Calculated properties

Calculations on an inhibitor layer of benzotriazole (bound by benzotriazole + OH* → C6H4N3* + H2O) on amorphous HfO2 with 6.7×10¹⁴ OH/cm² (1.19 nm² of surface per supercell) with rev-vdW-DF2//r2SCAN+rVV10 (remark: r2SCAN+rVV10 missed its lab check on layers' densities and losses; one patch of a glass that a learned potential made) yield an incremental reaction energy per molecule from 0 to 0.8 molecules per nm² of -0.40 eV, an incremental reaction energy per molecule from 0.8 to 1.7 molecules per nm² of -0.30 eV, an incremental reaction energy per molecule from 1.7 to 2.5 molecules per nm² of -0.61 eV, an incremental reaction energy per molecule from 2.5 to 3.3 molecules per nm² of -0.29 eV, an incremental reaction energy per molecule from 3.3 to 4.2 molecules per nm² of -0.02 eV and an incremental reaction energy per molecule from 4.2 to 5 molecules per nm² of 0.98 eV.
Calculations on an ordered monolayer of the alkyne C10H18 (R-C≡CH → RCC* + ½ H2, R = octyl) on bare Cu(111) with rev-vdW-DF2 (remark: not checked against measurements; a small difference, which magnifies errors) yield an energy change per molecule added on taking the packing density from 3.64 to 4.55 per nm² (negative if energy is released) of -1.1 eV and an energy change per molecule added on taking the packing density from 4.55 to 5.21 per nm² (negative if energy is released) of -1.2 eV.
With optB88-vdW on rev-vdW-DF2 geometries, we obtain for an ordered monolayer of the carboxylic acid C13H10O2 (R-COOH → RCOO* + ½ H2, R = biphenyl-4-yl) on bare Ru(0001) (remark: not checked against measurements; a small difference, which magnifies errors) an energy change per molecule added on taking the packing density from 3.17 to 3.97 per nm² (negative if energy is released) of -2.9 eV and an energy change per molecule added on taking the packing density from 3.97 to 4.54 per nm² (negative if energy is released) of -2.7 eV.
With ωB97M-V//r2SCAN+rVV10, we obtain for an inhibitor layer of butyl(dimethylamino)dimethylsilane (bound by SiMe2(nBu)(NMe2) + H* → SiC6H15* + C2H7N) on amorphous SiO2 with 4.1 OH per nm² (1.45 nm² cell) (remark: r2SCAN+rVV10 missed its lab check on layers' densities and losses; one patch of a glass that a learned potential made; the slab has a lower form) an incremental reaction energy per molecule from 0 to 0.7 molecules per nm² of -1.35 eV, an incremental reaction energy per molecule from 0.7 to 1.4 molecules per nm² of -1.16 eV, an incremental reaction energy per molecule from 1.4 to 2.1 molecules per nm² of -1.40 eV and an incremental reaction energy per molecule from 2.1 to 2.8 molecules per nm² of -0.79 eV.